| Crystal | Space group | System | Theory | B_0 [GPa] |
|---|---|---|---|---|
| tetragonal Nb8Ag | I4/mmm | - | SevenNet-0 (machine-learned potential) | 158 |
| orthorhombic Mo3Rh4Ni | Cmm2 | - | GGA-PBEsol | 275 |
| tetragonal Hf2RuPdP2 | P-4m2 | - | GGA-PBEsol | 172 |
| cubic TiTaCo6 | Fm-3m | - | r²SCAN | 252 |
| orthorhombic Rh5Cu3 | Cmmm | at the lattice parameters of Pt5Cu3 | r²SCAN | 155 |
| tetragonal Cd2GeO4 | I4/mmm | - | BEEF-vdW | 143 |
| rhombohedral Cd5Zn2S6Se | R3m | - | PET-OMAD-S (machine-learned potential) | 62 |
| LaRuMnSi2 | F222 | - | MACE-MPA-0 (machine-learned potential) | 105 |